First-principles data

With optB88-vdW//rev-vdW-DF2, we obtain for the H-elimination step cyclo[CCH(O)CH₂CH₂CHCHCH₂CH₂]* → cyclo[CCH(O)CH₂CH₂CCHCH₂CH₂]* + H* on an Ir(100) slab (remark: not checked against measurements) an energy change of the surface reaction, each species adsorbed on its own of -0.54 eV. With RPBE//rev-vdW-DF2, we obtain for CH₃NH_ad → CH₃N_ad + H_ad on the (010) facet of ScSi terminated by both Sc and Si (axis lengths c < a < b) (remark: not checked against measurements) an energy change of the surface reaction, each species adsorbed on its own of 0.70 eV. With optB88-vdW//rev-vdW-DF2, we obtain for the decomposition of surface-bound N2H4 to surface-bound NH2NH and H on Mo(110) with 1.7 coadsorbed C6H6 per nm² (A = 1.75 nm²) (remark: not checked against measurements) an energy change of the surface reaction, each species adsorbed on its own of -1.31 eV. With optB88-vdW//rev-vdW-DF2, we obtain for AlH(CH₃)₂F(a) → Al(CH₃)₂F(a) + H(a) on RuAl(110)-Al/Ru (remark: this method puts whole depositions too far uphill) an energy change of the surface reaction, each species adsorbed on its own of -0.65 eV. Calculations on the reaction Al(CH₃)₃* → Al(CH₃)₂* + CH₃* on Al/Ni-terminated NiAl(110) precovered with 3.2 PF₃ per nm² (periodic surface cell of 0.94 square nanometres) with rev-vdW-DF2 (remark: this method puts whole depositions too far uphill; it may split as it lands) yield an energy change of the surface reaction, each species adsorbed on its own of -0.44 eV. Calculations on the reaction TaI* → Ta* + I* on Al-terminated Al3Ta(110) precovered with 17.2 Al per nm² (1.4 nm² cell) with optB88-vdW//rev-vdW-DF2 (remark: this method puts whole depositions too far uphill; the surface itself rearranges; an adsorbed state may be short-lived) yield an energy change of the surface reaction, each species adsorbed on its own of 0.73 eV. Calculations on the reaction Al(CH3CH(CH2)CH3)(Cp)* → Al(Cp)* + CH3CH(CH2)CH3* on Al/Cu-terminated η2-CuAl(001) (axes b < c < a) with rev-vdW-DF2 (remark: this method puts whole depositions too far uphill) yield an energy change of the surface reaction, each species adsorbed on its own of -0.18 eV. Calculations on the etch step (*Ge)GeCl3 → *GeCl + GeCl2(g) (GeCl2 leaving; once the site has reacted with 2 HCl) on Ge(100)-(2×1), with one H on each dimer atom (1.28 nm² cell) with RPBE//r2SCAN+rVV10 (remark: r2SCAN+rVV10 missed its lab check on desorption; may include the relief of strain in an etched pit) yield a reaction energy E_rxn with the separated products as the final state of -0.04 eV and an E_des of the gaseous product of -0.02 eV. Calculations on loss of one Cl from adsorbed SiCl₂N(C(CH₃)(NCH(CH₃)₂))(CH(CH₃)₂) to adsorbed SiClN(C(CH₃)(NCH(CH₃)₂))(CH(CH₃)₂) plus adsorbed Cl on Ni/Si-terminated NiSi(010) in the b < a < c setting with rev-vdW-DF2 (remark: not checked against measurements) yield an energy change of the surface reaction, each species adsorbed on its own of -0.35 eV. Calculations on the decomposition of surface-bound ZnCl₂ to surface-bound ZnCl and chlorine adatom on W(110) with optB88-vdW//rev-vdW-DF2 (remark: this method puts whole depositions too far uphill) yield an energy change of the surface reaction, each species adsorbed on its own of -0.80 eV. With RPBE//rev-vdW-DF2, we obtain for the reaction SiH2OC(CH3)(CHC(CH3)(O))* → SiHOC(CH3)(CHC(CH3)(O))* + H* on Pt(111) (remark: not checked against measurements) an energy change of the surface reaction, each species adsorbed on its own of -1.04 eV. Calculations on the reaction Se-Se + HCl → Se-Cl + H-Se of one molecule with one Se-Se bond in a-GeSe₂ (single bond picked as typical, 2.35 Å, attacked Se with Se/Ge neighbour counts 1/1, leaving Se with Se/Ge counts 1/1, angle 96° to the bond) with r2SCAN+rVV10 (remark: this method missed its lab check on reaction energies; a learned potential made the glass; the attacked bond doesn't fully break) yield an energy of the product minus that of the free molecule plus the empty glass of 0.43 eV.